Calculated properties

Task: estimate the HSE result for the (10-10) surface of Ca3Pd2Ga3Ge (P-62m) (12.6 Å film).
Answer: work function 2.8 eV

Task: estimate the GGA-PBEsol result for the (11-20) In2Rh4LaCa surface (No. 187) (film thickness 9.1 Å).
Answer: work function 3.6 eV